DFT results

Sm2(Se2O5)2(SeO3) in P21/c by r2SCAN+rVV10 shifted to the HSE06 gap -> n(0) 1.90, electronic contribution to the dielectric constant 3.61, n(589 nm) 1.94, long-wavelength birefringence 0.116, 589 nm birefringence 0.126, Abbe number V_d 36
SrLaTa2O3N3 in P1 by r2SCAN shifted to the HSE06 gap -> n(0) 2.59, electronic contribution to the dielectric constant 6.68, n(589 nm) 2.80, long-wavelength birefringence 0.340, 589 nm birefringence 0.478, threshold energy for direct absorption of 1 per micrometer 2.38 eV
BiAs3Se6 in P21/m by r2SCAN+rVV10 shifted to the HSE06 gap -> n(0) 4.01, electronic contribution to the dielectric constant 16.1, n(589 nm) 5.05, long-wavelength birefringence 0.718, 589 nm birefringence 1.504, threshold energy for direct absorption of 1 per micrometer 1.23 eV
Li3PbF7 in Cm by r2SCAN shifted to the HSE06 gap -> n(0) 1.52, electronic contribution to the dielectric constant 2.32, n(589 nm) 1.54, long-wavelength birefringence 0.038, 589 nm birefringence 0.043, Abbe number V_d 41